DFT results

At the r²SCAN level, MoPt₂Rh [I4̄m2] shows a DOS(EF) of 0.92 per eV per atom. According to r²SCAN, Au₁₅Ca₂Pd₂ [R3̄m] has a DOS(EF) of 0.29 per eV per atom. According to r²SCAN, BaIrSn₂ [Cmcm] has a DOS(EF) of 0.43 per eV per atom. According to r²SCAN, Mn₃SiTi₂ [P6₃/mmc] has a DOS(EF) of 0.60 per eV per atom.